DFT results

Nb2CuSb3 (#115) | r²SCAN | shear elastic modulus: 79.1 GPa | Young's modulus of elasticity: 197 GPa | Poisson's ratio: 0.24 | mass density: 8.58 g/cc | bulk modulus (K): 128 GPa | universal anisotropy index (5G_V/GR + KV/KR − 6): 0.38
Ba2Cu2P2Te2O13 (C2/c) | r²SCAN | electron effective mass: 2.90 m0